Calculated properties

formula & system & method & remark & result \\
\hline
(101) surface of α-cristobalite SiO$_{2}$ with a single-silanol density of 4.9 nm⁻² & C atom (in C3H9NSi; bonded to 3 H and N; one of 2 alike) of the adsorbed product of the step O-SiMe2(NMe2)* + H → O-SiMe(NMe2)* + CH4 (earlier: SiMe2(NMe2)2 binds at O-H and loses NMe2 as HNMe2), surface concentration Γ = 0.61 nm⁻² & r²SCAN+rVV10 & the product may have lower forms & min. C-H bond distance 1.09 Å; longest C-H bond distance 1.10 Å; bond length d(C-N) 1.47 Å; vertical offset Δz from the highest non-H atom of the pre-adsorption surface 1.7 Å \\
adsorbate-free Mo(110) & C atom (in C4H12N2Sn; bonded to 3 H and N; one of 4 alike) of reacted Sn(NMe2)4 (split into C4H12N2Sn (on Mo) and 2 × C2H6N (on Mo)), surface concentration Γ = 0.89 nm⁻² & r²SCAN+rVV10 & other products may be lower & min. C-H bond distance 1.09 Å; longest C-H bond distance 1.11 Å; bond length d(C-N) 1.44 Å; vertical offset Δz from the highest non-H atom of the pre-adsorption surface 5.3 Å \\
bare RuAl(110) & C atom (in C2H6N; bonded to 3 H and N, and to Ru of the surface) of reacted Sn(NMe2)4 (split into C6H18N3Sn (on Al and Ru) and C2H6N (on Al and Ru)), coverage 1.00 per nm² & r²SCAN+rVV10 & other products may be lower & min. C-H bond distance 1.09 Å; longest C-H bond distance 1.15 Å; bond length d(C-N) 1.46 Å; C(adsorbate)-Ru(surface) bond distance 2.59 Å; vertical offset Δz from the highest non-H atom of the pre-adsorption surface 2.4 Å \\
pristine α-Al$_{2}$O$_{3}$(0001) & C atom (bonded to 2 H, C and Zn, and to Al of the surface; C-C 1.54 Å, C-Zn 2.02 Å, C-surface Al 2.31 Å) of intact adsorbed ZnEt2, surface concentration Γ = 0.73 nm⁻² & r²SCAN+rVV10 & at best metastable, as a reacted form is lower & min. C-H bond distance 1.10 Å; longest C-H bond distance 1.12 Å; vertical offset Δz from the highest non-H atom of the pre-adsorption surface 2.5 Å \\